[PBEsol] Fe (space group Im-3m), in shear on (112) along [11-1], other stresses relaxed: distance between the Fe-Fe neighbours that the load stretches most (at 0% shear strain) = 2.415 Å, distance between the Fe-Fe neighbours that the load stretches most (at 1.4% shear strain) = 2.422 Å, distance between the Fe-Fe neighbours that the load stretches most (at 3.5% shear strain) = 2.436 Å, distance between the Fe-Fe neighbours that the load stretches most (at 7% shear strain) = 2.465 Å, distance between the Fe-Fe neighbours that the load stretches most (at 10.5% shear strain) = 2.504 Å, distance between the Fe-Fe neighbours that the load stretches most (at 14% shear strain) = 2.551 Å